With HSE06, we obtain for the point defect Cr_Ti in rutile (titanium dioxide) (charge -1, spin 3/2, about D2h symmetry, nucleus: Ti with 6 O at 1.89 to 2.00 Å, 2.91 Å from the atom with the most spin, mean of 2 alike) (remark: hardly checked against measurements for such a metal) a ⁴⁷Ti isotropic hyperfine coupling constant of -1.14 MHz and a ⁴⁷Ti anisotropic hyperfine coupling b (A∥ = a + 2b) of -0.14 MHz.